Calculated properties

| crystal | symmetry | case | method | average outward relaxation of the first-neighbor shell around the defect [Å] | largest displacement magnitude among host-lattice atoms [Å] |
|---|---|---|---|---|---|
| LaRh2Zn3 | P6/mmm | neutral Rh vacancy, 36-atom cell | r2SCAN | -0.006 | 0.049 |